Computed values

formula & space group & case & functional & remark & surface energy [J/m²] \\
\hline
Fe5SiB2 & I4/mcm & (213) surface & r2SCAN & - & 2.4 \\
NbCo2(001) slab & I4/mmm, no. 139 & - & r2SCAN+D3 & - & 2.8 \\
Cs2SiAs2 & Ibam & (110) surface & r2SCAN & - & 0.1 \\
AgScS2(20-3) slab & C2, no. 5 & - & r2SCAN & perhaps lowered by a distortion & 0.5 \\
BaReO3(110) slab & Pm-3m, no. 221 & - & r2SCAN & - & 1.4 \\
L21 Ni2FeSn(331) slab & - & - & r2SCAN & - & 1.6 \\
Cs9TaAs8I6(201) slab & P4, no. 75 & - & r2SCAN+rVV10 & perhaps lowered by a distortion & 0.2 \\
Ba4Bi2Te(321) slab & I-42d, no. 122 & - & r2SCAN & - & 0.5 \\
thorium diselenide (ThSe2) & Pnma, no. 62 & (010) slab & r2SCAN+rVV10 & - & 0.8 \\
CsScO2(101) slab & I-42d, no. 122 & - & r2SCAN+rVV10 & perhaps lowered by a distortion & 0.9 \\
K2SnTe3(100) slab & Cmce, no. 64 & - & r2SCAN & - & 0.3 \\
dicalcium silicate (Ca2SiO4) & P4/mmm, no. 123 & (101) slab & r2SCAN & - & 1.3 \\
LaMnSbTe & P4/nmm & (001) surface & r2SCAN+rVV10 & - & 0.5 \\
Rh7IrAl8 & R3m & (11-20) surface & r2SCAN & - & 1.8 \\
FeAlRh2O6(0001) slab & R3, no. 146 & - & r2SCAN+U & - & 1.3 \\
MgReO3(110) slab & P-1, no. 2 & - & r2SCAN & - & 1.4 \\
Ba3Sc4O9(01-15) slab & R-3, no. 148 & - & r2SCAN & - & 1.2 \\
lead chromate (PbCrO4) & Pnma, no. 62 & (001) slab, NSP calculation & r2SCAN+rVV10 & - & 0.5 \\
Co2Be & Pnma & (203) surface & r2SCAN & - & 2.3 \\
cesium antimony iodide (Cs3Sb2I9) & P-3m1, no. 164 & (10-11) slab & r2SCAN & - & 0.1 \\
Zr3NbFe8(100) slab & P-4m2, no. 115 & - & r2SCAN+rVV10 & - & 2.8 \\
LiNd2RuO6(011) slab & P21/c, no. 14 & - & r2SCAN & may be polar & 1.2 \\
KWO3 & Pm-3m & (100) surface & r2SCAN & - & 1.1 \\
Li3GeS2 & P-3m1 & (0001) surface & r2SCAN & - & 0.2 \\